DFT results

We ran r²SCAN+U+rVV10 on NaCaTiCl6 (C2/c) and found that its m_e* along a is 7.4 m_e and its conduction-band effective mass along b is 8.7 m_e.
When Sn3As4 (P-43m) is calculated with r²SCAN+rVV10, the bulk modulus B is 45 GPa.
When Ti4Ru7Sb6 (Im-3m) is calculated with HSE06, the calculated energy gap is 0.0 eV.
When Ta2Se (C2/m) is calculated with r²SCAN, the bare intraband plasma frequency ħω_p is 2.75 eV, the lowest principal unscreened plasma frequency is 2.36 eV, the lowest-energy plasmon is 22.58 eV, the solar absorptance α_s (opaque) is 44 %, the fraction of daylight transmitted by a 10-nm-thick film is 24 % and the spectral width of the indefinite-permittivity range is 0.00 eV.